DFT results

## Ag1 Au1 Mg2 (Fm-3m)
LDA results
mean atomic volume: 16.7 Å^3/atom